First-principles data

cubic GaAs, hafnium substituting for gallium (HfGa), neutral charge state with 1 unpaired electron / DFT-HSE06 (remark: from a small supercell, whose images affect the defect strongly; the force constants are rough) / stretching force constant between Hf and As (the 4 nearest As) 8.7 eV/Å²
amorphous oxide of In and Ga in the atomic ratio 1:2, O atom (bonded to 1 In and 2 Ga; 2.37 Å from the defect) at interstitial H (charge -1; as a hydroxyl; nearest metals Ga at 2.4 Å, Ga at 2.4 Å, Ga at 2.5 Å, In at 2.6 Å and Ga at 3.1 Å) / DFT-r2SCAN (remark: not checked against measurements; a learned potential made the glass; metals trap two of the electrons, and in HSE06 such forms are almost never as stable as charge +1; includes a lasting rearrangement of the glass; without the cell's charged background, about 0.2 eV higher per unit of positive charge; with the core hole its sign may differ) / initial-state O 1s binding-energy shift (relative to its element's mean in the defect-free film) -0.69 eV / initial-state O 1s binding-energy shift (relative to the same atom without the defect) -0.23 eV
the reaction ZrF4* + AlI2* → AlFI2* + ZrF3* on Al-terminated D023-ZrAl3(110) / harmonic transition-state theory on optB88-vdW//rev-vdW-DF2 (remark: the same calculation in rev-vdW-DF2 missed its lab check on barriers) / log10 of the forward rate constant in s⁻¹ (200 °C, per site at unit coverages) 4.6 / log10 of the forward rate constant in s⁻¹ (300 °C, per site at unit coverages) 6.2 / log10 of the forward rate constant in s⁻¹ (400 °C, per site at unit coverages) 7.3 / log10 of the backward rate constant in s⁻¹ (300 °C, per site at unit coverages) 10.3
breakdown of Ti(C$_{6}$H$_{6}$)$_{2}$(NH$_{3}$) already adsorbed on N/Ti-terminated TiN(100) into Ti(C$_{6}$H$_{6}$)(NH$_{3}$)* and C$_{6}$H$_{6}$* / r²SCAN+rVV10//rev-vdW-DF2 (remark: this method puts whole depositions too far uphill) / reaction energy (each species adsorbed separately) -0.81 eV
reaction ZrI$_{4}$* + SiCl$_{3}$* → ZrI$_{3}$* + SiCl$_{3}$I* on Si-terminated ZrSi$_{2}$(021) (axes c < a < b) / harmonic transition-state theory on RPBE//rev-vdW-DF2 (remark: only an estimate, as no saddle converged) / log10 of the forward rate constant in s⁻¹ (200 °C, per site at unit coverages) -1.6 / log10 of the forward rate constant in s⁻¹ (300 °C, per site at unit coverages) 0.8 / log10 of the forward rate constant in s⁻¹ (400 °C, per site at unit coverages) 2.5 / log10 of the backward rate constant in s⁻¹ (300 °C, per site at unit coverages) 6.9
amorphous In-Ga-Zn oxide (In:Ga:Zn = 10:1:1), In atom (bonded to 6 O; 3.37 Å from the defect) at an O vacancy holding two H (charge 0; as two H on metals; the missing O was bonded to 3 In and 1 Ga; nearest metals Ga at 1.8 Å, In at 2.3 Å, In at 2.4 Å, In at 2.5 Å and In at 3.6 Å) / DFT-r2SCAN (remark: not checked against measurements; a learned potential made the glass; includes a lasting rearrangement of the glass; with the core hole its sign may differ) / initial-state In 1s binding-energy shift (relative to its element's mean in the defect-free film) 0.13 eV / initial-state In 1s binding-energy shift (relative to the same atom without the defect) -0.08 eV
theta-Al$_{2}$O$_{3}$ (C2/m), gallium–silicon defect pair (GaAl–SiAl), charge 0, spin 1/2, on the Al site with 4 O at a mean 1.77 Å and the Al site with 4 O at a mean 1.77 Å, about C1 symmetry, nucleus: Ga with 4 O at 1.84 to 1.95 Å, part of the defect, 2.56 Å from the atom with the most spin / DD-PBE0 on HSE06 geometries (remark: this charge is never the stable one) / quadrupole coupling eQVzz/h of ⁶⁹Ga 28.0 MHz / net spin on the atom (in its Voronoi cell) 0.245 electrons
the reaction CO2* → CO* + O* on Ir(211) precovered with 7.3 CO per nm², 1.09 nm² cell / harmonic transition-state theory on r²SCAN+rVV10//rev-vdW-DF2 (remark: the same calculation in rev-vdW-DF2 missed its lab check on clean surfaces' barriers; the layer has a lower arrangement that the search missed; the barrier may be too high, as the path starts above the reactants' lowest state; counts from the reactant's rearranged layer) / log10 of the reaction probability per collision from the gas (300 °C, if the layer doesn't block it) -6.3
tetragonal Nb$_{4}$N$_{3}$ (I4/mmm), Cr solute, chemical potentials bounded by the elemental phases or spontaneous vacancy formation, competing compounds not considered / RPBE on r²SCAN geometries (remark: the same calculation in r2SCAN missed its lab check) / equilibrium activation energy of diffusion by Nb vacancies, from its most stable site (Nb-rich) 4.42 eV / equilibrium activation energy of diffusion by Nb vacancies, from its most stable site (N-rich) 3.04 eV
gaseous Si(CH2SiMe3)(OMe)3, name: trimethoxy(trimethylsilylmethyl)silane / G0W0@ωB97X-D3(BJ)//ωB97X-D3(BJ) / binding energy of occupied level 1 (counted from the highest, with levels of like energy grouped) 10.2 eV / binding energy of occupied level 2 (counted from the highest, with levels of like energy grouped) 10.6 eV / binding energy of occupied level 3 (counted from the highest, with levels of like energy grouped) 10.7 eV / binding energy of occupied level 4 (counted from the highest, with levels of like energy grouped) 10.8 eV / binding energy of occupied level 5 (counted from the highest, with levels of like energy grouped) 10.8 eV / binding energy of occupied level 6 (counted from the highest, with levels of like energy grouped) 11.1 eV
CH3NCCH2 adsorbed on Al-terminated Ni2Al3(10-11) / rev-vdW-DF2 (remark: this method missed its lab check on binding energies) / harmonic free energy of adsorption at 10 Pa (200 °C) -1.74 eV / harmonic free energy of adsorption at 10 Pa (300 °C) -1.44 eV / harmonic free energy of adsorption at 10 Pa (400 °C) -1.15 eV
H migration at Mo(100) (toward the bulk), most weakly bound H of a 10.1 atoms/nm² adlayer (8 per cell), others left on the surface, from its most stable surface site to the most stable site up to 2.15 Å deep, no tunneling / r²SCAN+rVV10 + harmonic transition-state theory on rescaled rev-vdW-DF2 geometries and vibrations (remark: not checked against measurements; the saddle leads to a state with another adatom moved) / log10 of the rate constant in s⁻¹ (200 °C) 2.9 / log10 of the rate constant in s⁻¹ (300 °C) 4.7 / log10 of the rate constant in s⁻¹ (400 °C) 6.0
Ru (P63/mmc), Hf on Ru's site at the coherent twin boundary on (10-11) / RPBE on r²SCAN geometries (remark: not checked against measurements; the reference site may not be converged) / segregation energy (on the tighter site in the fault plane, negative if bound) 0.270 eV / segregation energy (on the lowest site near the fault, negative if bound) -0.511 eV
SiC (P63mc), Ta on Si's site at the C core of the basal 30° Shockley partial, 4H polytype, Burgers vector 1/3⟨1-100⟩, line along ⟨11-20⟩, glide plane (0001), core structure: glide set, with its core atoms paired along the line, one defect per 12.3 Å of line / HSE06 on r²SCAN geometries (remark: the same calculation in r2SCAN missed its lab check in Si) / binding energy to the dislocation (positive if they attract, charge +1) 0.80 eV / binding energy to the dislocation (positive if they attract, charge 0) 1.60 eV
hydroxylated monoclinic HfO2(-111), with 2.3 terminal OH and 2.3 bridging OH per nm², Al atom (bonded to 3 N, and to O of the surface) of intact adsorbed Al(NMe2)3, coverage 0.76 per nm² / r²SCAN ΔSCF on r²SCAN+rVV10 geometries (remark: not checked against measurements) / core-level Al 2p3/2 binding-energy shift (relative to Al bonded to 3 N in gaseous Al(NMe2)3) -0.34 eV / initial-state part of the Al 2p3/2 shift (relative to Al bonded to 3 N in gaseous Al(NMe2)3) 0.71 eV / final-state (screening) part of the Al 2p3/2 shift (relative to Al bonded to 3 N in gaseous Al(NMe2)3) -1.05 eV
Se-substituted GaP (F-43m, 1.56% Se occupancy on the P site, 3.9×10²⁰ cm⁻³), regularly spaced neutral dopants, constrained to the pristine r2SCAN cell, no SO coupling / DFT-r2SCAN (remark: not checked against measurements) / number of free electrons per dopant 1
gas-phase abstraction reaction of CoCl$_{2}$ with SiCl$_{3}$ to give CoCl and SiCl$_{4}$ / ωB97M-V//ωB97X-D3(BJ) / Eckart tunneling factor at the highest transition state (100 °C) 1 / Eckart tunneling factor at the highest transition state (200 °C) 1 / Eckart tunneling factor at the highest transition state (300 °C) 1 / Eckart tunneling factor at the highest transition state (400 °C) 1
W(110) (clean surface), C atom (bonded to H, 2 C and Mg; one of 2 alike) of intact adsorbed MgCp2, adsorbate coverage of 0.88 per nm² / r²SCAN+rVV10 (remark: partly dissociated, with a bond stretched by over 18%) / bond length C-H 1.09 Å / shortest bond length C-C 1.37 Å / longest bond length C-C 1.47 Å / bond length C-Mg 2.25 Å / height above the adsorbate-free surface's top heavy atom 3.5 Å
MoOBr adsorbate on a Mo/Si-terminated (110) slab of tetragonal MoSi$_{2}$ / rev-vdW-DF2 (remark: this method missed its lab check on binding energies) / harmonic free energy of adsorption at 10 Pa (200 °C) -4.03 eV / harmonic free energy of adsorption at 10 Pa (300 °C) -3.73 eV / harmonic free energy of adsorption at 10 Pa (400 °C) -3.44 eV
hexagonal La$_{2}$O$_{3}$ (P$\bar{3}$m1), fluorine–zirconium defect pair (FO–ZrLa), charge 0, on the O site with 6 La at 2.73 Å, atom: F with 5 La at 2.62 to 2.91 Å, 6 O at 2.95 to 3.20 Å and 1 Zr at 3.34 Å, part of the defect / r²SCAN ΔSCF (remark: such values missed their lab check, which had only other elements) / core-level F 1s binding-energy shift (relative to F on O's site at charge +1) -0.43 eV / initial-state part of the F 1s shift (relative to F on O's site at charge +1) -0.36 eV / final-state (screening) part of the F 1s shift (relative to F on O's site at charge +1) -0.07 eV
Rh(100) slab with a single Pd-for-Rh substitution at 3.7 Å depth / rev-vdW-DF2 / height of Pd above the clean surface's top atoms -3.73 Å / displacement of Pd from the lattice site 0.00 Å / distance from Pd to the nearest Rh 2.71 Å / Bader charge of Pd -0.10 e / largest displacement of a host atom 0.02 Å
(001)-oriented BaTiO$_{3}$/BaZrO$_{3}$ perovskite superlattice, alternating 3 and 1 cation layers, stress-free, SG Pmc2₁ (No. 26), pseudocubic a ≤ b / r²SCAN+rVV10 (remark: this method missed its lab check; the cell is polar, so this may be a frozen ferroelectric's response) / soft-mode frequency along a 163 cm-1 / soft-mode frequency along b 163 cm-1 / soft-mode frequency along c 149 cm-1 / soft-mode share of the ionic permittivity along a 0.14 / soft-mode share of the ionic permittivity along b 0.14 / soft-mode share of the ionic permittivity along c 0.71
coherent Si$_{0.5}$Ge$_{0.5}$/Si(001) heterostructure with Si$_{0.5}$Ge$_{0.5}$ strained to the substrate, Si atom (bonded to 2 Si at 2.37 Å and 1 Ge at 2.56 Å; 2.0 Å from the defect's centre; 0.8 Å into the Si from the interface) at a Si vacancy (charge 0; 0.7 Å into the Si0.5Ge0.5 from the interface) in a stack / PBEsol ΔSCF on HSE06 geometries (remark: atoms' shifts narrowly missed their lab check; one small model of the interface; the frozen core made Si's shifts 12% too large in test molecules) / core-level Si 2p binding-energy shift (relative to the same atom without the defect) 0.04 eV / initial-state part of the Si 2p shift (relative to the same atom without the defect) 0.44 eV / final-state (screening) part of the Si 2p shift (relative to the same atom without the defect) -0.40 eV
Ta(110) (clean surface), surface Ta atom (bonded to H and 10 Ta; level with the adsorbate-free surface's top heavy atom; one of 2 alike) beside reacted SiH2Cl2 (split into SiH (on Ta), H (on Ta) and 2 × Cl (on Ta)), adsorbate coverage of 0.81 per nm² / r²SCAN ΔSCF on r²SCAN+rVV10 geometries (remark: its lab check passed, but had no case like this; other products may be lower) / core-level Ta 4f7/2 binding energy (from the Fermi level, calibrated to one measured line) 21.85 eV / core-level Ta 4f7/2 binding-energy shift (relative to the substrate's own line) 0.28 eV / initial-state part of the Ta 4f7/2 shift (relative to the substrate's own line) 0.37 eV / final-state (screening) part of the Ta 4f7/2 shift (relative to the substrate's own line) -0.09 eV
TiTaN2 (I41/amd), In on N's site, an ordered alloy / optB86b-vdW on r²SCAN geometries (remark: not checked against measurements) / solution energy (against bulk In and N2) 10.80 eV
Nb2N (P-31m), Na migration by the vacancy mechanism, on Nb's site, paired with a vacancy of Nb / DFT-r2SCAN / Bader charge of Na (in the lowest state) 0.78 e / magnetic moment of Na (in the lowest state) 0 μB / relaxation volume (in the lowest state) -3.0 Å³ / shortest Na-N distance (in the lowest state) 2.24 Å
diamond cubic Si (Fd-3m), Zn on Si's site next to interstitial Cr, charge 0, spin 2, about Cs symmetry, nucleus: Si with 4 Si at 2.33 to 2.42 Å and 1 Cr at 2.54 Å, 2.54 Å from the atom with the most spin, mean of 2 alike / DFT-HSE06 / net spin on the atom (in its Voronoi cell) 0.064 electrons / net s spin on the atom (in its PAW sphere) -0.003 electrons / net p spin on the atom (in its PAW sphere) 0.009 electrons / net d spin on the atom (in its PAW sphere) 0.007 electrons
antiferrodistortive SrTiO$_{3}$, palladium substituting for titanium (PdTi), N↑ − N↓ equivalent to 1 μB at q = -1 and 2 μB at q = -2 / HISS (remark: depends on the cell's size; may include a distortion of the host itself; such values missed their lab check) / relaxation energy (charge -1, from the geometry of charge -2) 1.32 eV / Huang Rhys factor (charge -1, from the geometry of charge -2) 31 / effective phonon energy (charge -1, along the -1/-2 configuration coordinate) 36 meV / relaxation energy (charge -2, from the geometry of charge -1) 1.39 eV / Huang Rhys factor (charge -2, from the geometry of charge -1) 32 / effective phonon energy (charge -2, along the -1/-2 configuration coordinate) 37 meV
alpha-GaN, cadmium–cadmium defect pair (CdGa–CdGa), N↑ − N↓ equivalent to 2 μB at q = 0 and 1 μB at q = -1 / HISS (remark: such values missed their lab check) / emission width at 0 K (electron capture at charge 0) 0.41 eV
α-AlF3(11-20), ligand transfer F* + SiHCl(CH3)2 → Cl* + SiHF(CH3)2, which hands Cl to a top Al atom (originally bonded to 5 F), 1.39 nm² cell / transition-state theory on RPBE//r²SCAN+rVV10 (remark: r2SCAN+rVV10 missed its lab check on barriers; a lower path may exist) / log10 of the rate of crossing the barrier in s⁻¹ (from the gas at 1 Torr, per free site, 150 °C) -9.3 / log10 of the rate of crossing the barrier in s⁻¹ (from the gas at 1 Torr, per free site, 250 °C) -7.6 / log10 of the rate of crossing the barrier in s⁻¹ (from the gas at 1 Torr, per free site, 350 °C) -6.3
gas-phase reaction [Sr(OEt)2]2 → 2 Sr(OEt)2 / a collision-limit estimate on ωB97M(2)//PBE0-D3(BJ) (remark: not checked against measurements) / log10 of an upper bound on the high-pressure rate constant in s⁻¹ (200 °C) -7.4 / log10 of an upper bound on the high-pressure rate constant in s⁻¹ (300 °C) -2.6 / log10 of an upper bound on the high-pressure rate constant in s⁻¹ (400 °C) 0.8
(0001) surface of AlN with three fluorine atoms for every four outermost aluminum atoms, C atom (in C2H5; bonded to 3 H and C, and to Al of the surface) of reacted ZnEt2 (split into C2H5Zn (on F) and C2H5 (on Al)), adsorbate coverage of 1.00 per nm² / PBEsol ΔSCF on r²SCAN+rVV10 geometries (remark: its lab check passed, but had no case like this; the slab has an unscreened polarization field; the slab's own field lowers the top's lines by roughly 0.55 eV against the substrate's; other products may be lower) / core-level C 1s binding energy (from the vacuum level of the adsorbate-free surface, calibrated to one measured line) 290.84 eV